DFT results

- MgSr2Zn (space group P4/mmm): DFT (r2SCAN) average DOS within approximately ±0.2 eV of the Fermi level 0.729 states/eV per atom, average electron speed at the Fermi level 4.377 10⁵ m/s, direction-averaged Drude plasma frequency 4.271 eV, intraband plasma energy for polarisation parallel to the basal plane 4.379 eV, ω_p ∥ c 4.046 eV, direction-averaged resistivity scaling figure of merit (ρ_0λ) 16.22 10⁻¹⁶ Ω m²
- monoclinic Au2Ga2S3Se (space group C2, #5): DFT-PBEsol harmonic mean of the directional hole effective masses 0.422 m_e